DFT results

We ran DFT-r2SCAN on Cu5Si [P4/mmm] and found that its permittivity at 633 nm (ε1) is -15 and its permittivity at 633 nm (ε2) is 19.
When NH4InCl4 [I4_1/a, tetragonal] is calculated with r2SCAN+rVV10, the shear modulus is 6.0 GPa, the Young's modulus is 16.2 GPa, the Poisson ratio is 0.34, the density is 2.51 g/cm³, the hydrostatic bulk modulus is 16.7 GPa and the universal anisotropy index is 1.2.
We ran DFT-r2SCAN on Zr3AuAl3 [Cmcm] and found that its elastic constant (C44) is 78.1 GPa, its elastic constant (C55) is 100 GPa and its elastic constant (C66) is 75.0 GPa.
We ran DFT-r2SCAN on MgIrAl [P-62m] and found that its shear modulus is 42.1 GPa, its Young's modulus is 114 GPa, its Poisson ratio is 0.35, its density is 8.30 g/cm³, its hydrostatic bulk modulus is 131 GPa and its universal anisotropy index is 0.22.